formula	case	method	remark	local magnetic moment on the Co atom in charge state +3, within its PAW sphere [μB]	local magnetic moment on the Co atom in charge state +2, within its PAW sphere [μB]	local magnetic moment on the Co atom in charge state +1, within its PAW sphere [μB]	local magnetic moment on the Co atom in charge state 0, within its PAW sphere [μB]	local magnetic moment on the Co atom in charge state -1, within its PAW sphere [μB]	local magnetic moment on the Co atom in charge state -2, within its PAW sphere [μB]
cubic CaF2	Co_i defect	r2SCAN meta-GGA	a lower state may be missing	3.13	2.72	1.93	2.29	1.72	0.97